Calculated properties

Formula; Space group; Case; Theory; Result
In₈Se(110) surface; I4/mmm; 16.0-Å-thick slab; DFT-HSE06; calculated energy gap 0.0 eV
Pd₂BaS₄; P2₁/m; point defect Se(S) (next to 1 S), sublattice concentration 1/32; DFT-HSE06; "calculated maximum gap around the Fermi energy 1.821 eV; calculated occupied-unoccupied gap 1.821 eV"